Computed values

At the HSE06 hybrid DFT level, K2Na2SiCN4 (space group Cm, monoclinic) (remark: doubtful: it includes the strain energy of another functional's geometry) shows an alloy formation enthalpy from the C2/m parent compounds K4SiCN4 and Na4SiCN4 of 45.38 meV/atom.